First-principles data

We ran SCAN on the (001) surface of Zn2Te3O8 (space group C2/c) (5.8 Å film) and found that its CBM depth below vacuum is 2.44 eV.

When a film with its surfaces parallel to the (001) planes of SiO<sub>2</sub> (silica) (~8 Å thick) is calculated with HSE06, the theoretical minimum direct band gap is 4.288 eV.